{"compound": "a-In–Ga–Zn–O with cation ratio In:Ga:Zn = 10:1:1", "system": "In atom (bonded to 5 O at 2.08 to 2.19 Å), defect-free, quenched sample 5", "method": "r²SCAN", "remark": "such values missed their lab check, which had only other elements; a learned potential made the glass", "¹¹⁵In C_Q [MHz]": 230, "quadrupolar asymmetry parameter η_Q": 0.56}
{"compound": "HfO2", "space_group": "Pca2_1", "system": "Y incorporated on the Hf sublattice adjacent to F incorporated on the O sublattice, charge +1, spin 1/2, on the O site with 3 Hf at a mean 2.10 Å, about C1 symmetry, nucleus: O with 2 Hf at 2.12 to 2.17 Å, 1 Y at 2.36 Å and 1 O at 2.39 Å, with the most spin", "method": "DD-PBE0 on HSE06 geometries", "remark": "the electron may be partly the host's own", "a_iso(¹⁷O) [MHz]": -45.6, "¹⁷O dipolar hyperfine coupling T (A∥ = a_iso + 2T) [MHz]": -101, "oxygen-17 quadrupole coupling constant (QCC) [MHz]": -11.1, "Voronoi spin population of the atom [electrons]": 0.655}
{"compound": "in-layer Li interstitial defect in free-standing ML 2H-MoTe2", "method": "dielectric-dependent range-separated hybrid r2SCAN", "remark": "the same atoms are lower as another defect; a charge is only barely stable; such values missed their lab check", "transition level ε(0/+1) measured from the VBM [eV]": 0.11, "donor ionization energy (0/+1) [eV]": 1.79, "ε(+1/0) vs. vacuum [eV]": -5.29}
{"compound": "Ni(iPr-dad)2 adsorbed on Ni/Si-terminated NiSi(111) precovered with 7.8 Ni per nm²", "system": "1.54 nm² cell, iPr-dad: 1,4-diisopropyl-1,4-diazabutadiene", "method": "rev-vdW-DF2", "remark": "this method missed its lab check on clean surfaces; it binds differently on the clean surface", "adsorption energy penalty vs. the clean surface (positive = weaker binding) [eV]": -1.10}
{"compound": "monoclinic ZrO2(-111) hydroxylated to 4.5 bridged OH groups/nm²", "system": "surface O atom (bonded to 3 Zr, and to Si of the adsorbate; 0.9 Å below the adsorbate-free surface's top heavy atom) beside the adsorbed product of the step O-H* + SiH2Cl2 → O-SiH2Cl* + HCl, coverage 0.75 per nm²", "method": "r2SCAN on r2SCAN+rVV10 geometries", "remark": "the product may have lower forms", "net Bader charge of the oxygen atom in the ground state [e]": -1.50, "Bader atomic charge q(O) in the core-hole final state, hole charge counted [e]": -0.91}
{"compound": "N-modified Ru(0001) (1.3 N nm⁻² added to the bare surface)", "system": "recoil ejection of N from the surface, kick along the outward normal to the N atom, which has 3 N-Ru bonds to the surface and is outermost, 0.76 nm² cell at 0 K", "method": "r²SCAN", "mean N–Ru anchoring bond length, pre-kick [Å]": 1.92, "QTAIM charge of the kicked N atom prior to the kick [e]": -0.84, "mean Bader charge ⟨q_Ru⟩ of its bonding partners before the recoil [e]": 0.22}
{"compound": "diamond cubic Si", "space_group": "Fd-3m", "system": "substitutional Sb impurity adjacent to a substitutional As impurity, net spin 1 μB at charge +1 and 0 μB at charge 0", "method": "r²SCAN", "remark": "it has rearranged away from the named sites; the pair isn't bound at some charges; from an extrapolated curve; such values missed their lab check", "Franck–Condon relaxation energy in charge state 0 after a vertical transition from charge state +1 [eV]": 0.17}
{"compound": "CH3CH2I* → CH2CH2I* + H* on Rh(111) with 2.5 Me-amd per nm²", "system": "1.57 nm² cell, Me-amd: N,N'-dimethylacetamidinate", "method": "harmonic transition-state theory on RPBE//rev-vdW-DF2", "remark": "may be too fast, as any rise to the separated fragments isn't counted; a reactant or product has no intact minimum; the reactant is unbound in this method, so this means little", "200 °C forward rate constant, log10(k/s⁻¹)": 3.0, "300 °C forward rate constant, log10(k/s⁻¹)": 4.7, "400 °C forward rate constant, log10(k/s⁻¹)": 5.9}
{"compound": "(101) face of α-cristobalite (SiO2) bearing 4.9 single silanols (≡Si–OH) per square nanometre", "system": "reaction O-GaEt2* + N2H4 → O-GaEt(NHNH2)* + C2H6 (co-reactant's ligand exchange; following O-H* + GaEt3 → O-GaEt2* + C2H6; the grafted Ga is bonded to one O and one OH of the surface), 1.63 nm² cell", "method": "rev-vdW-DF2//r2SCAN+rVV10", "remark": "not checked against measurements", "reaction energy after byproduct desorption, relative to the separated reactants [eV]": -0.61, "overall reaction energy at the most favourable site found (isolated reactants → isolated products) [eV]": -0.75, "ΔE (separated reactants → adsorbed products, before desorption) [eV]": -0.89, "ΔE_des (gaseous product) [eV]": 0.27}
{"compound": "Si dangling bond (backed by two Si and one O) near the interface of SiO2 on Si(001) under 1.5% biaxial compression", "system": "0.7 Å into the Si from interface 2, total charge 0, reaction: Si• + H2 → Si-H + H", "method": "r2SCAN+rVV10", "remark": "one path at one site in one model; the released atom ends up bonded, not free; the same calculation in HSE06 missed its lab check", "E_a,fwd [eV]": 0.39, "reverse barrier [eV]": 0.41, "reaction energy, ΔE [eV]": -0.02}
{"compound": "the reaction AlCl2I* → AlClI* + Cl* on Al/Cu-terminated θ-CuAl2(101)", "method": "rev-vdW-DF2", "stretched Al-Cl bond length in the TS geometry (bond breaking) [Å]": 3.05, "abs(ν_imag) at the TS, rigid slab [cm^-1]": 83, "net adsorbate charge at the transition state from Bader analysis [e]": -0.42, "ZPE correction to the forward barrier [eV]": -0.01}
{"compound": "Ge(100)-(2×1), with one H on each dimer atom", "system": "reaction Ge-H* + SiH3(NiPr2) → Ge-SiH3* + HNiPr2 (ligand exchange on a hydrogen-ended surface), 1.28 nm² cell", "method": "ωB97M-V//r2SCAN+rVV10", "remark": "not checked against measurements", "reaction barrier, largest energy increase from a minimum to a saddle [eV]": 0.73, "ΔE_TS with reactants at infinite separation as reference [eV]": 0.17, "reverse barrier (largest rise from a minimum to a saddle) [eV]": 0.60}
{"compound": "GaN", "space_group": "P6_3mc", "system": "Cu interstitial at the perfect 1/3⟨11-20⟩(0001) screw dislocation, Burgers vector 1/3⟨11-20⟩, line along ⟨11-20⟩, core structure: shuffle set, in the middle of a six-membered ring, one defect per 12.7 Å of line", "method": "HSE06 on r2SCAN geometries", "remark": "not checked against measurements", "lowest-formation-energy charge state in the dislocation core, E_F at midgap [e]": 1, "equilibrium charge state q in the bulk for E_F = E_VBM + E_g/2 [e]": 1, "charge transition level ε(+2/+1) at the dislocation core, relative to the bulk VBM [eV]": 0.77, "charge transition level ε(+1/0) at the dislocation core, relative to the bulk VBM [eV]": 2.57, "charge transition level ε(0/-1) at the dislocation core, relative to the bulk VBM [eV]": 2.73}
{"compound": "peracetic acid oxidation of the Ge–Ge bond of the Ge model cluster Ge(GeH3)2(OH)–GeH3 in water", "system": "3 further explicit waters, etchant at 1 mol/L, one-step oxidation", "method": "ωB97M-V/SMD//B3LYP-D4", "remark": "this method missed its lab check; ωB97M-V's barriers for Ge and SiGe are far above those from measured etch rates", "effective activation Gibbs energy at 25 °C (maximum rise above the lowest preceding minimum, reactants included) [kJ mol⁻¹]": 119.4, "base-10 logarithm of the per-bond Eyring rate in s⁻¹ at 25 °C and an etchant concentration of 1 mol L⁻¹": -8.1, "decimal logarithm of the second-order Eyring rate coefficient per bond in dm³ mol⁻¹ s⁻¹ at 25 °C and infinite dilution": -8.1}
{"compound": "fluorite CaF2", "system": "interstitial Cr atom", "method": "r2SCAN with HSE06 band edges", "remark": "a lower state may be missing; less sure for a partly filled d or f shell; an unsure finite-size correction; the host's gap may be too narrow", "transition level ε(+2/+3) measured from the VBM [eV]": 3.33, "transition level ε(+2/+3) measured down from the CBM [eV]": 6.11, "transition level ε(+1/+2) measured from the VBM [eV]": 5.72, "transition level ε(+1/+2) measured down from the CBM [eV]": 3.73}
{"compound": "gas-phase dissociative ionization e⁻ + Co(CO)(NO)(NCMe) → Co(CO)(NCMe)⁺ + NO + 2 e⁻", "system": "NCMe: acetonitrile", "method": "CCSD(T)//ωB97X-D3(BJ)", "remark": "not checked against measurements; a large triples correction", "thermochemical threshold E_th(0 K) [eV]": 7.63}
{"compound": "zinc-blende InSb", "space_group": "F-43m", "system": "interstitial Li atom, with the pure elements as reservoirs", "method": "r2SCAN+rVV10 with HSE06 band edges", "remark": "an unsure finite-size correction; a lower state may be missing; not checked against measurements", "defect formation energy with E_F halfway between the VBM and CBM [eV]": -0.96, "defect charge state q (E_F at midgap) [e]": 1}
{"compound": "reaction AlH(CH3)2* + Ti(CH3)Cl3* → AlH(CH3)2Cl* + Ti(CH3)Cl2* on the Al-terminated Al3Ti(110) surface", "method": "optB88-vdW//rev-vdW-DF2", "remark": "this method puts whole depositions too far uphill", "reaction energy relative to isolated adsorbed species, without coadsorbate interactions [eV]": 0.28}
{"compound": "the reaction Co(acac)2* → Co(acac)* + acac* on Co/Si-terminated CoSi(100) precovered with 1.9 acac per nm²", "system": "1.56 nm² cell, acac: acetylacetonate", "method": "r2SCAN+rVV10//rev-vdW-DF2", "remark": "the same calculation in rev-vdW-DF2 missed its lab check on clean surfaces' barriers; the energy of spin polarization is rev-vdW-DF2's; a lower path may have been missed; only an estimate, as no saddle converged; the slab's lower magnetic state isn't used; may be off by tenths of an eV, from the treatment of spin; may be bound too weakly, as this method favours another spin", "forward barrier E_a,fwd, referenced to the adsorbed reactant [eV]": 2.74}
{"compound": "a-In–Ga–Zn–O with cation ratio In:Ga:Zn = 3:2:1", "system": "In atom (with a share of the trapped electrons; neighbours O at 2.09, 2.13 and 2.20 Å; nearest metal In at 2.93 Å; 4.35 Å from the defect) at an O vacancy holding one H (charge -1; as H on metal; the missing O was bonded to 2 In and 1 Ga; nearest metals Ga at 1.9 Å, In at 2.3 Å, In at 2.3 Å, In at 3.3 Å and In at 3.5 Å)", "method": "r²SCAN", "remark": "a learned potential made the glass; it may ionize in a larger cell; metals trap two of the electrons, and in HSE06 such forms are almost never as stable as charge +1", "sphere-projected s population difference for the same atom (defective minus defect-free)": 0.19}
{"compound": "otherwise clean Si0.75Ge0.25(001)-2×1", "system": "band of the Si-H stretch of SiH bonded to three Si (one mode per cell) at the reacting site before the step H* + H* → H2(g) (at the two atoms of one dimer (Si-H and Si-H)), 2.4 nm² cell", "method": "rev-vdW-DF2", "remark": "not checked against measurements", "infrared intensity per cell for polarization perpendicular to the surface [km/mol]": 21}
{"compound": "3C-SiC(001) (2×1), H-covered apart from the site", "system": "reaction NH2* → NH* + H* (decomposition of an adsorbed fragment; the group's H moves to a surface Si atom that is bonded to its site) at the two atoms of one dimer (Si-NH2 and bare Si), 1.52 nm² cell", "method": "HSE06-D3(BJ)//r2SCAN+rVV10", "remark": "not checked against measurements; other bonds change too; the reference surface relaxed to a lower form", "reaction energy, E(products) − E(reactants) [eV]": 2.01}
{"compound": "BP (F-43m) with Si on 1.56% of the P sites (6.7×10²⁰ cm⁻³)", "system": "periodic array of neutral dopants, at the undoped r2SCAN lattice, no spin-orbit coupling", "method": "r²SCAN", "remark": "not checked against measurements", "hole Fermi energy measured down from the top of the valence band [eV]": 0.217, "ε_c − ε_F [eV]": 1.557}
{"compound": "rhombohedral perovskite AlLaO3", "system": "Co incorporated on the Al sublattice, net spin 1 μB at charge +1 and 0 μB at charge 0", "method": "HSE06", "remark": "such values missed their lab check", "luminescence band width at 0 K for capture of an electron by the defect with charge +1 [eV]": 0.51}